Calculated properties

| Crystal | Symmetry | Case | Method | Remark | Highest phonon wavenumber at q = 0 (without LO–TO splitting) [1/cm] | measured |
|---|---|---|---|---|---|---|
| Ni4Zn3Al | I4/mmm, #139 | using the Pt4Zn3Al cell parameters | DFT-HSE06 | without LO-TO splitting | 237 | - |
| diamond-cubic germanium | Fd-3m, #227 | - | DFT-r2SCAN | without LO-TO splitting | 296 | highest zone-centre phonon = 300.7 cm⁻¹ (diamond, single crystal, 298 K, Raman scattering) |
| Zn3S2Te | I-4m2, #119 | - | Stillinger-Weber (force field) | without LO-TO splitting | 442 | - |
| BaZnGa2Al | I-4m2 | - | DFT-r2SCAN | without LO-TO splitting | 255 | - |
| L12 MnNi3 | Pm-3m | +1.6% biaxial strain in the (001) plane | DFT-r2SCAN | without LO-TO splitting | 295 | - |
| LiLa2NbO6 | P2_1/c, #14 | - | DFT-HSE06 | without LO-TO splitting | 733 | - |
| Sn3S2Te | P-3m1 | - | DFT-PBEsol | without LO-TO splitting | 219 | - |
| YTaN2O | Ima2, #46 | - | DFT-r2SCAN | without LO-TO splitting | 927 | - |